Computed values

At the r²SCAN level, BaAg2ZrF8 in P2/m shows a hole mass along the b-axis of 3.2 m0 and a hole effective mass perpendicular to the ab plane of 15 m0. According to r²SCAN, Ca6Ir7Al16 in Fm-3m has an electron population outside the atomic regions per formula unit of 1.06. At the r2SCAN+rVV10 level, Ca4SbTe3 in Pm-3m shows a L* of 47, a colour parameter a* of -1, a CIELAB b* of -14 and a CIE 1976 a,b chroma of 14. At the r²SCAN level, CaRhIn2 in Cmcm shows an average Bader charge of Ca of 1.37 e, an average Bader charge of Rh of -1.25 e and an average Bader charge of In of -0.06 e. According to r2SCAN shifted to the HSE06 gap+SOC, Bi3SCl7 in P3m1 has an ordinary-ray index of refraction at a wavelength of 589 nm of 2.50 and a refractive index nc at 589 nm of 2.34. At the r²SCAN level, La5Ni2Ga in I4/mcm shows a ħω_p (intraband, unscreened) of 2.10 eV, a lowest principal unscreened plasma frequency of 2.01 eV, a lowest bulk plasmon energy of 11.10 eV, a localised surface plasmon Q factor (−ε1/ε2) for 633 nm light of 0.37, a solar-weighted absorptance of an optically thick sample of 34 % and a luminous transmittance of a 10 nm thick film of 21 %. According to r2SCAN+U, TlFeTeO6 in P-31c has an energy above hull (E_hull) of 13 meV/atom, a ρ of 7.30 g/cm3 and a formation energy per atom including spin-orbit coupling of -1.242 eV per atom. According to r²SCAN, Y3Mg2Pd3In in Amm2 has an ε1 at 633 nm of -3.5 and an optical dielectric constant (imaginary part, 633 nm) of 16. According to r²SCAN, Ca3Cu7Ga2 in R-3m has a Ca-3d N(EF) per eV per Ca atom of 0.49, a Cu-3d N(EF) per eV per Cu atom of 0.092, a Ga-4s N(EF) per eV per Ga atom of 0.075 and a Ga-4p N(EF) per eV per Ga atom of 0.38. According to r²SCAN, ScPd6Zn5 in Cmmm has a volume-normalized absorption cross section of a small nanosphere in water (400–700 nm) of 18 μm²/μm³ and a volume-normalized absorption cross section of a small nanosphere in water (700–1350 nm) of 5.3 μm²/μm³. According to r²SCAN, KGaH2 in Pnma has a calculated Eg (direct) of 2.03 eV. According to r²SCAN, rubidium bismuth molybdate (RbBiMo2O8) in P21/c has a DOS effective mass md* of the conduction band of 5.8 m0, an effective DOS Nc (T = 300 K) of 3.5e+20 per cm³, an energy difference between the first and second conduction bands of 0.00 eV, a mh* of 2.9 m0, a DOS effective mass m*_DOS (holes) of 5.4 m0 and an effective valence band density of states (300 K) of 3.1e+20 per cm³.